DFT results

rhombohedral InS (R-3m) / r2SCAN+rVV10 / crystallographic density Dx 4.61 g/cm³ / energy relative to the most stable decomposition products 18 meV per atom / cohesive energy of the solid 3.55 eV atom⁻¹; vs experimental value: InS (Pnnm): density = 5.18 g/cm³
orthorhombic TiGeSi (Cmcm) / r2SCAN+rVV10 / crystallographic density Dx 5.48 g/cm³ / energy relative to the most stable decomposition products 36 meV per atom / cohesive energy of the solid 5.11 eV atom⁻¹ / density of states at the Fermi level 0.23 per eV per atom